DFT results

crystal, symmetry, system, theory, remark, specific surface energy [J m-2]
PbSnBa2O6, I4/m, "(100) facet, 8.9 Å thick film", PBEsol, -, 0.97
MoGeSi, I4mm, "(110) surface, 11.6 Å film", r2SCAN, -, 2.07
BiSb, R3m, "(11-20) facet, 11.2 Å thick film", PBEsol+D3(BJ), -, 0.83
ZrHf3CN, Amm2, "(010) facet, 15.1 Å thick film", r2SCAN, doubtful: it includes the strain energy of another functional's geometry, 2.26
ordered In0.5Al0.5Sb, P3m1, "(11-20) facet, 4.5 Å thick film", LDA, doubtful: it includes the strain energy of another functional's geometry, 0.47
SnMgAs2, R3m, "(11-20) facet, 4.3 Å thick film", PBE, -, 0.39
hexagonal Gd2O3, P-3m1, "(0001) facet, 17.5 Å thick film", PET-OMat-S+D3(BJ) (machine-learned potential), -, 1.07
α-Ga2O3, R-3c, "(0001) facet, 6.7 Å thick film", SevenNet-l3i5 (machine-learned potential), -, 0.77